DFT results

According to BEEF-vdW, hexagonal RbY2AgS4 (space group P-6m2) has a hole mass (harmonic mean over directions) of 1.558 m_e.

At the LDA level, rhombohedral CaMgTe2 (space group R-3m) shows a hole mass (harmonic mean over directions) of 0.307 m_e, a shear modulus (Hill average) of 29.49 GPa, a Young's modulus (Hill average) of 73.57 GPa, an elastic constant C11 of 86.13 GPa and an elastic constant C12 of 27.80 GPa.

At the PBEsol level, hexagonal lanthanum fluoroselenide (space group P63mc) shows a hole mass (harmonic mean over directions) of 2.116 m_e, a shear modulus (Hill average) of 17.69 GPa, a Young's modulus (Hill average) of 48.65 GPa, an elastic constant C11 of 104.1 GPa and an elastic constant C12 of 50.12 GPa.

At the r²SCAN level, cubic Ba2RuH6 (space group Fm-3m) shows a hole mass (harmonic mean over directions) of 4.777 m_e.

At the PBEsol level, Na2LiSb (space group P63/mmc) shows a hole mass (harmonic mean over directions) of 0.318 m_e, a shear modulus (Hill average) of 17.66 GPa, a Young's modulus (Hill average) of 42.29 GPa, an elastic constant C11 of 53.44 GPa, an elastic constant C12 of 11.89 GPa and an elastic constant C13 of 7.72 GPa.

At the MVS level, CdZrN2 (space group R-3m) (remark: doubtful) shows a hole mass (harmonic mean over directions) of 0.621 m_e.

According to PBEsol, NaInTe2 (space group P-4m2) (remark: doubtful) has a hole mass (harmonic mean over directions) of 0.985 m_e.

At the PBEsol level, orthorhombic TlIn4I4Br (space group Immm) (remark: doubtful) shows a hole mass (harmonic mean over directions) of 0.226 m_e.